DFT results

Task: estimate the vdW-DF result for the (100) face of ZnNiBaAs2 (No. 119) (slab thickness = 4.1 Å).
Answer: DOS within ~0.2 eV of E_F 0.842 states/eV per atom

Q: What does HSE give for a thin film exposing the (0001) face of In3Pt2 (roughly 11 Å in thickness, outermost In sites occupied by Sn)?
A: The DOS within ~0.2 eV of E_F is 0.396 states/eV per atom.

Task: estimate the GGA-PBEsol result for the (001) face of In2PdLa (No. 63) (slab thickness = 14.9 Å).
Answer: DOS within ~0.2 eV of E_F 0.611 states/eV per atom

Task: estimate the TASK result for a thin film exposing the (110) face of RhTa4 (film thickness ~10 Å, {310}-oriented with respect to the parent cubic axes, V in place of the outermost Ta).
Answer: DOS within ~0.2 eV of E_F 0.685 states/eV per atom, DOS spin polarization near E_F 10.27 % and largest on-site spin moment 2.713 μB

Q: What does HSE give for the (110) surface of TiRu2Pt2Al3 (P4mm) (6.5 Å film)?
A: The DOS within ~0.2 eV of E_F is 0.280 states/eV per atom.

Q: What does HISS give for the (100) face of Ni2PtTi2 (No. 127) (slab thickness = 13.4 Å)?
A: The DOS within ~0.2 eV of E_F is 0.361 states/eV per atom.

Q: What does r²SCAN give for a thin film exposing the (10-11) face of Zr3O2 (roughly 12 Å in thickness, outermost Zr sites occupied by Hf)?
A: The DOS within ~0.2 eV of E_F is 0.507 states/eV per atom.

Task: estimate the r2SCAN+rVV10 result for Mn2HfP2 (No. 139).
Answer: DOS within ~0.2 eV of E_F 0.647 states/eV per atom

Task: estimate the GGA-PBEsol result for the (100) face of Y4CS3 (No. 139) (slab thickness = 13.4 Å).
Answer: DOS within ~0.2 eV of E_F 0.350 states/eV per atom

Task: estimate the LDA result for the (110) face of ZnCoRhMn (No. 216) (slab thickness = 6.1 Å).
Answer: DOS within ~0.2 eV of E_F 1.154 states/eV per atom, DOS spin polarization near E_F 36.38 % and largest on-site spin moment 3.289 μB

Q: What does HSE give for the (10-10) face of RuTi5 (No. 194) (slab thickness = 9.4 Å)?
A: The DOS within ~0.2 eV of E_F is 0.838 states/eV per atom.

Q: What does r²SCAN give for the (001) face of Au3Pd2Ca2 (No. 12) (slab thickness = 6.4 Å)?
A: The DOS within ~0.2 eV of E_F is 0.415 states/eV per atom.